r2SCAN meta-GGA gives Ta2Ti3BiCa3CsO16 (P-1) an energy of formation of -3.09 eV/atom.

r2SCAN+D4 predicts that W12Po2Se11S11 (Cm) has an energy of formation of -0.66 eV/atom.

DFT-LDA gives HfSc3C2 (P-3m1) an energy of formation of -0.56 eV/atom.

r2SCAN meta-GGA gives Pt21Ru3Y8 (Fm-3m) an energy of formation of -0.91 eV/atom.

r2SCAN meta-GGA predicts that Hg9Rh12Ru3Pr4B8 (P6/mmm) has an energy of formation of -0.48 eV/atom.

HSE06+D3 predicts that SnCdLiNaS4 (P2/c) has an energy of formation of -0.98 eV/atom.

r2SCAN meta-GGA gives Co5Ir2Pd8 (P-1) an energy of formation of 0.02 eV/atom.

DFT-LDA predicts that beta-NaFeO2-type MgSiN2 has an energy of formation of -1.49 eV/atom.

r2SCAN meta-GGA gives Ga2CaO4 (P2_1/m) an energy of formation of -2.43 eV/atom.

HSE06 hybrid DFT gives AlScO3 perovskite (Pnma) an energy of formation of -3.42 eV/atom.

r2SCAN+rVV10 gives VGaI2Cl (Cmcm) an energy of formation of -0.83 eV/atom.

r2SCAN meta-GGA gives Ga2Ti5C3 (R-3m) an energy of formation of -0.90 eV/atom.

r2SCAN+rVV10 gives CdZn3S4 (Pmn21) an energy of formation of -0.92 eV/atom.

r2SCAN meta-GGA predicts that tetragonal Mn3Ge (I4/mmm) has an energy of formation of -0.16 eV/atom.

r2SCAN+rVV10 gives WBaS4 (I4_1/acd) an energy of formation of -1.26 eV/atom.

HSE06 hybrid DFT predicts that Na2Sr3O8 (P-1) has an energy of formation of -1.62 eV/atom.

HSE06 hybrid DFT gives Cd2(SO4)S (I-42d) an energy of formation of -1.24 eV/atom.

r2SCAN meta-GGA gives Ti2ZnN (C2/m) an energy of formation of -1.12 eV/atom.

r2SCAN meta-GGA gives Ac4O5Te (P-3m1) an energy of formation of -3.37 eV/atom.

r2SCAN meta-GGA predicts that Bi2Th2O7 (Fd-3m) has an energy of formation of -2.71 eV/atom.

r2SCAN meta-GGA predicts that Bi13Tm3O24 (R3) has an energy of formation of -1.78 eV/atom.

r2SCAN+rVV10 gives CaBe2As2 (P-3m1) an energy of formation of -0.77 eV/atom.

HSE06 hybrid DFT predicts that ordered In0.5Ga0.5Sb (Pna2_1) has an energy of formation of -0.22 eV/atom.

r2SCAN+rVV10 gives Nb3HfSe2 (Cm) an energy of formation of -0.74 eV/atom.